Computed values

According to DFT-r2SCAN, AgF6IrZn in #163 has a volume of 14 Å³/atom. At the DFT-r2SCAN level, CNSiTi3 in #164 shows a volume of 12 Å³/atom. According to DFT-r2SCAN, Mg2PRh in #38 has a bulk modulus of 84 GPa. At the DFT-r2SCAN level, FeIr3 in #47 shows a sizes of spin moments (with spin-orbit coupling, Fe) of 3.10 μB.